Simulation summary

| Formula | Space group | Method | Result |
|---|---|---|---|
| tetragonal Ti8Cu3Zn | P4/mmm | DFT (r2SCAN) | dNN(Ti–Cu) 2.68 Å; dNN(Ti–Zn) 2.76 Å |
| monoclinic Cs2TiCl2F4 | C2/m | r2SCAN+rVV10 | dNN(Ti–F) 1.86 Å; dNN(Ti–Cl) 2.38 Å; dNN(Cs–F) 3.17 Å |
| tetragonal tungsten bronze Sr3Nb5O15 | - | DFT (r2SCAN) | dNN(Nb–O) 1.96 Å; dNN(Sr–O) 2.69 Å |
| monoclinic MnWO4 | P21/c | r2SCAN+U | dNN(W–O) 1.86 Å; dNN(Mn–O) 2.10 Å |